First-principles data

formula & space group & case & method & remark & result \\
\hline
NaAgF₂ & P6₃/mmc & neutral Ag vacancy, supercell size: 32 atoms & HSE06 & - & computed largest Eg near the Fermi energy 1.729 eV; computed energy separation between the highest filled and lowest empty states 1.130 eV; net μ_spin per cell 1 Bohr magnetons; largest local magnetic moment (spin contribution) 0.590 Bohr magnetons \\
AgIn8 & I4/mmm & (110) surface, 13.9 Å film & PBEsol & - & workfunction 4.15 eV \\
K₂SiAs₂ & Ibam & Si-site Al, 1 of 10 replaced & PBEsol & - & substitution energy E_sub -0.04 eV \\
Ti₂Al₅ & P1̄ & neutral Al vacancy (site 1 of 3), supercell size: 28 atoms & PBEsol & - & average DOS within approximately ±0.4 eV of the Fermi level 0.668 states/eV per atom \\
LiLa₂FeO₆ & R3̄ & Fe-site Ag, 1 of 4 replaced & r²SCAN & not the ground state & net μ_spin per cell 9 Bohr magnetons; largest local magnetic moment (spin contribution) 2.466 Bohr magnetons \\
CaMgGa₃ & I4̄m2 & (100)-oriented surface, 4.2 Å thin film & r²SCAN+D4 & - & surface formation energy 0.95 J/m² \\
MgTiCu₄ & P4/mmm & neutral Cu vacancy (14-fold site), supercell size: 24 atoms, reference: pure elements & AM05 & doubtful: it includes the strain energy of another functional's geometry & defect formation energy 1.54 eV \\
YSc₂Al₆ & P6/mmm & - & PBEsol & - & c33 121.2 GPa; c44 77.21 GPa; Hill-averaged Poisson ratio 0.183; longitudinal sound velocity vl (polycrystalline) 7.223 km/s; polycrystalline shear wave velocity 4.497 km/s; θD from elastic constants 554.3 K \\
ZrSn₄S₂Se₈ & Cm & - & HSE06+D3(BJ) & - & computed minimum direct energy gap 1.300 eV; directional harmonic mean hole mass ⟨1/mh*⟩⁻¹ 0.352 m_0 \\
Sc₃Hf₅N₈ & R3̄m & neutral Hf on the Sc site, supercell size: 32 atoms & r²SCAN+SOC & - & average DOS within approximately ±0.4 eV of the Fermi level 0.262 states/eV per atom \\
RuO₂ & C2/m & (100)-oriented surface, 20.7 Å thin film & HSE06 & - & average DOS within approximately ±0.2 eV of the Fermi level 0.289 states/eV per atom \\
CsBiSTe & R3m & (112̄0)-oriented surface, 8.7 Å thin film & sX-LDA & - & computed minimum direct energy gap 2.049 eV \\